| Formula | Space group | Case | Theory | Result | experiment |
|---|---|---|---|---|---|
| ErPd₃S₄ | Pm3̄n | - | r2SCAN | density 6.94 g/cm³; energy above competing phases 18 meV/atom; states at Fermi level 0.42 per eV per atom | - |
| Li₂Pd₃Pb₃ | P6₃/mcm | - | r2SCAN | density 9.99 g/cm³; energy above competing phases 39 meV/atom; cohesive energy 3.34 eV/atom; states at Fermi level 0.41 per eV per atom | - |
| H-phase Ti₂AlN | - | - | r2SCAN | density 4.35 g/cm³; energy above competing phases -41 meV/atom; cohesive energy 5.73 eV/atom; states at Fermi level 0.46 per eV per atom | density 4.3 g/cm³ (hexagonal H phase, calculated from lattice parameters) |
| Ca₈In₃ | P1̄ | - | r2SCAN | density 3.01 g/cm³; energy above competing phases -10 meV/atom; cohesive energy 2.59 eV/atom; states at Fermi level 0.32 per eV per atom | - |
| zirconium silicon telluride (ZrSiTe) | P4/nmm | - | r2SCAN+D4 | density 6.05 g/cm³; energy above competing phases -41 meV/atom; states at Fermi level 0.22 per eV per atom | density 6.309 g/cm³ (tetragonal, X-ray density from lattice parameters) |
| Hf₂ZnAl₃ | P6₃/mmc | - | r2SCAN | density 8.29 g/cm³; energy above competing phases 20 meV/atom; cohesive energy 4.64 eV/atom; states at Fermi level 0.45 per eV per atom | - |
| ScZrNi2Sn2 | R3m | - | r2SCAN | density 7.09 g/cm³; energy above competing phases 9 meV/atom; cohesive energy 4.95 eV/atom; states at Fermi level 0.59 per eV per atom | - |
| V₅InC₂ | Immm | - | r2SCAN | density 6.80 g/cm³; energy above competing phases 113 meV/atom; cohesive energy 5.46 eV/atom; states at Fermi level 0.51 per eV per atom | - |
| YMg₃V₄O₁₂ | P1 | - | r2SCAN | density 4.65 g/cm³; energy above competing phases 81 meV/atom; cohesive energy 5.98 eV/atom | - |
| Cu16In7SbO32 | C2 | - | r2SCAN | density 7.05 g/cm³; energy above competing phases 33 meV/atom; cohesive energy 4.17 eV/atom | - |
| Au2Bi3 | P63/mmc | - | r2SCANh | density 12.44 g/cm³; energy above competing phases 33 meV/atom | - |
| AgAlSeS | Cc | - | r2SCAN+rVV10 | density 4.53 g/cm³; energy above competing phases 3 meV/atom; cohesive energy 3.98 eV/atom | - |
| Sr₂IrNbO₆ | C2/m | - | r2SCAN | density 7.32 g/cm³; energy above competing phases 4 meV/atom; cohesive energy 6.02 eV/atom | - |
| Ca₃RhGa₃ | C2/m | - | r2SCAN | density 4.39 g/cm³; energy above competing phases 24 meV/atom; cohesive energy 3.50 eV/atom; states at Fermi level 0.60 per eV per atom | - |
| Hf3Al2N | P4132 | - | r2SCAN | density 10.37 g/cm³; energy above competing phases 60 meV/atom; cohesive energy 6.13 eV/atom; states at Fermi level 0.57 per eV per atom | - |
| Pd32Be | Pm-3m | no spin | r2SCAN | density 11.62 g/cm³; cohesive energy 4.10 eV/atom; states at Fermi level 2.082 per eV per atom | - |